{"formula": "MgPb2HgTe4", "sg": "Pm", "xc": "PBEsol", "E_form [eV per atom]": -0.33}
{"formula": "Pd2P4S11O", "sg": "P2", "xc": "MACE-MPA-0 (machine-learned potential)", "E_form [eV per atom]": -0.31}
{"formula": "Cd3HgTl4Cl4", "sg": "I-42m", "xc": "r2SCAN", "E_form [eV per atom]": -0.67}
{"formula": "ScZr2N3", "sg": "P-3m1", "xc": "AM05", "E_form [eV per atom]": -1.92}